Q: What does DFT-r2SCAN give for Ca₃Ni₈Pt [No. 166]?
A: The density of states at the Fermi level with spin-orbit coupling is 0.67 per eV per atom and the cohesive energy per atom with spin-orbit coupling (SOC) is 4.24 eV/atom.

Q: What does DFT-r2SCAN give for Hf₂RuAu₆ [No. 12]?
A: The density of states at the Fermi level with spin-orbit coupling is 0.35 per eV per atom.

Task: estimate the DFT-r2SCAN result for Ca3Hg [Pnma].
Answer: density of states at the Fermi level with spin-orbit coupling 0.90 per eV per atom

Task: estimate the DFT-r2SCAN result for Sr₂MnPt₃As₄ [No. 115].
Answer: density of states at the Fermi level with spin-orbit coupling 0.30 per eV per atom

Task: estimate the DFT-r2SCAN result for HfPtGa₅ [No. 123].
Answer: density of states at the Fermi level with spin-orbit coupling 0.36 per eV per atom

Q: What does DFT-r2SCAN give for CaAuZn4 [Cmcm]?
A: The density of states at the Fermi level with spin-orbit coupling is 0.44 per eV per atom.

Q: What does DFT-r2SCAN give for Cu₄HgF₁₂ [No. 71]?
A: The density of states at the Fermi level with spin-orbit coupling is 0.09 per eV per atom.

Task: estimate the DFT-r2SCAN result for CaCrOTe₂ [No. 12].
Answer: density of states at the Fermi level with spin-orbit coupling 0.32 per eV per atom

Q: What does r2SCAN+rVV10 give for Rb₄NaNp₃S₈ [No. 166]?
A: The density of states at the Fermi level with spin-orbit coupling is 0.33 per eV per atom.

Task: estimate the DFT-r2SCAN result for VPt [P4/mmm].
Answer: density of states at the Fermi level with spin-orbit coupling 0.64 per eV per atom and cohesive energy per atom with spin-orbit coupling (SOC) 5.52 eV/atom

Q: What does DFT-r2SCAN give for Ta₁₁Nb₅ [No. 6]?
A: The density of states at the Fermi level with spin-orbit coupling is 1.29 per eV per atom and the cohesive energy per atom with spin-orbit coupling (SOC) is 7.15 eV/atom.

Task: estimate the r2SCAN+rVV10 result for BiSc5Te4 [Immm].
Answer: density of states at the Fermi level with spin-orbit coupling 0.66 per eV per atom